Computed values

Calculations on a C atom (bonded to 3 H and N; one of 2 alike) of intact adsorbed HNMe2 on F-terminated monoclinic HfO2(001) (7.6 bridging F/nm²) (0.95 nm⁻² coverage) with HSE06 ΔSCF on r2SCAN+rVV10 geometries (remark: its lab check passed, but had no case like this; one of several forms of this termination; the surface is metastable, as it has a lower form) yield a C 1s binding energy (referenced to the vacuum level of the adsorbate-free surface, calibrated to one measured line) of 291.51 eV.